Formula  Case  Functional  Remark  Result
V_O defect in amorphous In-Zn oxide, In/Zn = 1/3  sample average  DD-PBE0 + transition-state theory with r2SCAN prefactors  a learned potential made the glass; not checked against measurements  log₁₀(D / cm² s⁻¹) in charge state +2 at 100 °C -19.6; log₁₀(D / cm² s⁻¹) in charge state +2 at 200 °C -15.7; log₁₀(D / cm² s⁻¹) in charge state +2 at 300 °C -13.2; log₁₀(D / cm² s⁻¹) in charge state +2 at 400 °C -11.5
V_O defect in amorphous In-Ga-Zn oxide, In/Ga/Zn = 1/4/1  N = 174 atoms, sample 5  HISS + transition-state theory with r2SCAN prefactors  a learned potential made the glass; not checked against measurements  lg(D / cm² s⁻¹) at 100 °C, Fermi level at E$_{C}$, with trapping at charge 0 -35.9; lg(D / cm² s⁻¹) at 200 °C, Fermi level at E$_{C}$, with trapping at charge 0 -28.3; lg(D / cm² s⁻¹) at 300 °C, Fermi level at E$_{C}$, with trapping at charge 0 -23.4; lg(D / cm² s⁻¹) at 400 °C, Fermi level at E$_{C}$, with trapping at charge 0 -19.9
H_i in a-In-Mg-O (In:Mg = 5:1)  sample average  HISS + transition-state theory with r2SCAN prefactors  a learned potential made the glass; the activation energy is too high, to judge by measurements on In-Ga-Zn oxides  log₁₀(D / cm² s⁻¹) in charge state +1 at 100 °C -19.3; log₁₀(D / cm² s⁻¹) in charge state +1 at 200 °C -15.5; log₁₀(D / cm² s⁻¹) in charge state +1 at 300 °C -13.1; log₁₀(D / cm² s⁻¹) in charge state +1 at 400 °C -11.3
interstitial H in amorphous InGaZnO4 of low density (4.75 g/cm³)  168-atom sample no. 6  HISS + transition-state theory with r2SCAN prefactors  a learned potential made the glass; the activation energy is too high, to judge by measurements  lg(D / cm² s⁻¹) at 100 °C, Fermi level at E$_{C}$, with trapping at charge -1 -22.9
H_i in a-In-Si-O (In:Si = 5:1)  N = 155 atoms, sample 4  DD-PBE0 + transition-state theory with r2SCAN prefactors  a learned potential made the glass; the activation energy is too high, to judge by measurements on In-Ga-Zn oxides  log₁₀(D / cm² s⁻¹) in charge state +1 at 100 °C -19.3; log₁₀(D / cm² s⁻¹) in charge state +1 at 200 °C -15.5; log₁₀(D / cm² s⁻¹) in charge state +1 at 300 °C -13.0; log₁₀(D / cm² s⁻¹) in charge state +1 at 400 °C -11.2
interstitial H in amorphous In-Zn oxide (In:Zn = 5:1)  174-atom sample no. 3  HSE06 (relaxed in HSE06) + transition-state theory with r2SCAN prefactors  a learned potential made the glass; the activation energy is too high, to judge by measurements; corrected for the glass's own relaxation  log₁₀(D / cm² s⁻¹) in charge state +1 at 100 °C -15.5; log₁₀(D / cm² s⁻¹) in charge state +1 at 200 °C -12.6; log₁₀(D / cm² s⁻¹) in charge state +1 at 300 °C -10.7; log₁₀(D / cm² s⁻¹) in charge state +1 at 400 °C -9.3
H_i in a-In-Ga-O (In:Ga = 1:2)  sample average  DD-PBE0 + transition-state theory with r2SCAN prefactors  a learned potential made the glass; the activation energy is too high, to judge by measurements  lg(D / cm² s⁻¹) at 100 °C, Fermi level at E$_{C}$, with trapping at charge -1 -20.0; lg(D / cm² s⁻¹) at 200 °C, Fermi level at E$_{C}$, with trapping at charge -1 -16.1; lg(D / cm² s⁻¹) at 300 °C, Fermi level at E$_{C}$, with trapping at charge -1 -13.5; lg(D / cm² s⁻¹) at 400 °C, Fermi level at E$_{C}$, with trapping at charge -1 -11.6
interstitial H in amorphous In-Ga-Sn-Zn oxide (In:Ga:Sn:Zn = 2:1:1:2)  mean over samples  HISS + transition-state theory with r2SCAN prefactors  a learned potential made the glass; the activation energy is too high, to judge by measurements on In-Ga-Zn oxides  log₁₀(D / cm² s⁻¹) in charge state +1 at 100 °C -20.1; log₁₀(D / cm² s⁻¹) in charge state +1 at 200 °C -16.1; log₁₀(D / cm² s⁻¹) in charge state +1 at 300 °C -13.5; log₁₀(D / cm² s⁻¹) in charge state +1 at 400 °C -11.6
V_O defect in amorphous In-Zn oxide, In/Zn = 1/1  N = 162 atoms, sample 2  HISS + transition-state theory with r2SCAN prefactors  a learned potential made the glass; not checked against measurements  log₁₀(D / cm² s⁻¹) in charge state +2 at 100 °C -22.2
V_O defect in amorphous In-Zn oxide, In/Zn = 2/1  N = 168 atoms, sample 3  HISS + transition-state theory with r2SCAN prefactors  a learned potential made the glass; not checked against measurements; corrected for the glass's own relaxation; a lower path may be missing  log₁₀(D / cm² s⁻¹) in charge state +2 at 100 °C -19.9; log₁₀(D / cm² s⁻¹) in charge state +2 at 200 °C -16.1; log₁₀(D / cm² s⁻¹) in charge state +2 at 300 °C -13.6; log₁₀(D / cm² s⁻¹) in charge state +2 at 400 °C -11.8
H_i in a-In-Ga-Zn-O (In:Ga:Zn = 1:2:1)  N = 171 atoms, sample 2  HSE06 (relaxed in HSE06) + transition-state theory with r2SCAN prefactors  a learned potential made the glass; the activation energy is too high, to judge by measurements  log₁₀(D / cm² s⁻¹) in charge state +1 at 100 °C -19.1; log₁₀(D / cm² s⁻¹) in charge state +1 at 200 °C -15.5; log₁₀(D / cm² s⁻¹) in charge state +1 at 300 °C -13.2; log₁₀(D / cm² s⁻¹) in charge state +1 at 400 °C -11.6
H_i in a-In-Ga-Zn-O (In:Ga:Zn = 5:1:3)  N = 168 atoms, sample 2  HISS + transition-state theory with r2SCAN prefactors  a learned potential made the glass; the activation energy is too high, to judge by measurements  log₁₀(D / cm² s⁻¹) in charge state +1 at 100 °C -21.7; log₁₀(D / cm² s⁻¹) in charge state +1 at 200 °C -17.4
H_i in a-In-Ga-Zn-O (In:Ga:Zn = 1:3:2)  N = 168 atoms, sample 3  HSE06 (relaxed in HSE06) + transition-state theory with r2SCAN prefactors  a learned potential made the glass; the activation energy is too high, to judge by measurements  lg(D / cm² s⁻¹) at 100 °C, Fermi level at E$_{C}$, with trapping at charge -1 -23.2
H_i in a-In-Ga-Sn-O (In:Ga:Sn = 4:1:1)  N = 155 atoms, sample 3  HSE06 (relaxed in HSE06) + transition-state theory with r2SCAN prefactors  a learned potential made the glass; the activation energy is too high, to judge by measurements on In-Ga-Zn oxides; the highest saddle's energy is only estimated  log₁₀(D / cm² s⁻¹) in charge state +1 at 100 °C -18.8; log₁₀(D / cm² s⁻¹) in charge state +1 at 200 °C -15.1; log₁₀(D / cm² s⁻¹) in charge state +1 at 300 °C -12.7; log₁₀(D / cm² s⁻¹) in charge state +1 at 400 °C -11.0
H_i in a-In-Ga-Zn-O (In:Ga:Zn = 5:1:6)  N = 162 atoms, sample 3  DD-PBE0 + transition-state theory with r2SCAN prefactors  a learned potential made the glass; the activation energy is too high, to judge by measurements  log₁₀(D / cm² s⁻¹) in charge state +1 at 100 °C -17.8
H_i in a-In-Al-Zn-O (In:Al:Zn = 3:1:2)  sample average  r2SCAN + transition-state theory  a learned potential made the glass; the activation energy is too high, to judge by measurements on In-Ga-Zn oxides  lg(D / cm² s⁻¹) at 100 °C, Fermi level at E$_{C}$, with trapping at charge -1 -18.5; lg(D / cm² s⁻¹) at 200 °C, Fermi level at E$_{C}$, with trapping at charge -1 -15.0; lg(D / cm² s⁻¹) at 300 °C, Fermi level at E$_{C}$, with trapping at charge -1 -12.6; lg(D / cm² s⁻¹) at 400 °C, Fermi level at E$_{C}$, with trapping at charge -1 -11.0
H_i in a-Ga-Zn-O (Ga:Zn = 1:2)  N = 156 atoms, sample 1  HSE06 + transition-state theory with r2SCAN prefactors  a learned potential made the glass; the activation energy is too high, to judge by measurements  log₁₀(D / cm² s⁻¹) in charge state +1 at 100 °C -17.1; log₁₀(D / cm² s⁻¹) in charge state +1 at 200 °C -13.8; log₁₀(D / cm² s⁻¹) in charge state +1 at 300 °C -11.7; log₁₀(D / cm² s⁻¹) in charge state +1 at 400 °C -10.2
V_O defect in amorphous Ga-Zn oxide, Ga/Zn = 1/5  N = 150 atoms, sample 1  r2SCAN + transition-state theory  a learned potential made the glass; not checked against measurements  lg(D / cm² s⁻¹) at 100 °C, Fermi level at E$_{C}$, with trapping at charge 0 -20.5; lg(D / cm² s⁻¹) at 200 °C, Fermi level at E$_{C}$, with trapping at charge 0 -16.5; lg(D / cm² s⁻¹) at 300 °C, Fermi level at E$_{C}$, with trapping at charge 0 -13.8; lg(D / cm² s⁻¹) at 400 °C, Fermi level at E$_{C}$, with trapping at charge 0 -12.0
H_i in a-In-Zn-O (In:Zn = 1:2)  sample average  HSE06 + transition-state theory with r2SCAN prefactors  a learned potential made the glass; the activation energy is too high, to judge by measurements  log₁₀(D / cm² s⁻¹) in charge state +1 at 100 °C -17.0; log₁₀(D / cm² s⁻¹) in charge state +1 at 200 °C -13.7; log₁₀(D / cm² s⁻¹) in charge state +1 at 300 °C -11.5; log₁₀(D / cm² s⁻¹) in charge state +1 at 400 °C -10.0
interstitial H in amorphous SnO2  mean over samples  r2SCAN + transition-state theory  a learned potential made the glass; the activation energy is too high, to judge by measurements on In-Ga-Zn oxides  log₁₀(D / cm² s⁻¹) in charge state +1 at 100 °C -18.1; log₁₀(D / cm² s⁻¹) in charge state +1 at 200 °C -14.6; log₁₀(D / cm² s⁻¹) in charge state +1 at 300 °C -12.4; log₁₀(D / cm² s⁻¹) in charge state +1 at 400 °C -10.8
H_i in a-In-W-Zn-O (In:W:Zn = 3:1:2)  sample average  DD-PBE0 + transition-state theory with r2SCAN prefactors  a learned potential made the glass; the activation energy is too high, to judge by measurements on In-Ga-Zn oxides  lg(D / cm² s⁻¹) at 100 °C, Fermi level at E$_{C}$, with trapping at charge -1 -29.3; lg(D / cm² s⁻¹) at 200 °C, Fermi level at E$_{C}$, with trapping at charge -1 -23.3; lg(D / cm² s⁻¹) at 300 °C, Fermi level at E$_{C}$, with trapping at charge -1 -19.4; lg(D / cm² s⁻¹) at 400 °C, Fermi level at E$_{C}$, with trapping at charge -1 -16.7
H_i in a-In-Ga-Zn-O (In:Ga:Zn = 3:2:1)  N = 174 atoms, sample 1  HSE06 + transition-state theory with r2SCAN prefactors  a learned potential made the glass; the activation energy is too high, to judge by measurements  log₁₀(D / cm² s⁻¹) in charge state +1 at 100 °C -16.5; log₁₀(D / cm² s⁻¹) in charge state +1 at 200 °C -13.4; log₁₀(D / cm² s⁻¹) in charge state +1 at 300 °C -11.4; log₁₀(D / cm² s⁻¹) in charge state +1 at 400 °C -10.0
V_O defect in amorphous In-Ga-Zn oxide, In/Ga/Zn = 3/1/2  N = 168 atoms, sample 5  HSE06 (relaxed in HSE06) + transition-state theory with r2SCAN prefactors  a learned potential made the glass; not checked against measurements; the highest saddle's energy is only estimated  lg(D / cm² s⁻¹) at 100 °C, Fermi level at E$_{C}$, with trapping at charge 0 -15.6; lg(D / cm² s⁻¹) at 200 °C, Fermi level at E$_{C}$, with trapping at charge 0 -12.5; lg(D / cm² s⁻¹) at 300 °C, Fermi level at E$_{C}$, with trapping at charge 0 -10.5